DFT results

crystal & case & functional & remark & core-level Cl 2p3/2 binding-energy shift (relative to Cl bonded to Ta in gaseous TaCl5, 2.27 Å from its heavy neighbour, after adding the adsorbate-free surface's work function) [eV] & final-state (screening) part of the Cl 2p3/2 shift (relative to Cl bonded to Ta in gaseous TaCl5, 2.27 Å from its heavy neighbour, after adding the adsorbate-free surface's work function) [eV] \\
\hline
bare CoSi2(111), ending in a Si-Co-Si trilayer & Cl atom (bonded to Ta; Cl-Ta 2.36 Å) of intact adsorbed TaCl5, coverage 0.91 per nm² & r²SCAN ΔSCF on r²SCAN+rVV10 geometries & not checked against measurements; at best metastable, as a reacted form is lower; a charge-transfer final state, so the main line may lie higher & -3.24 & -2.06 \\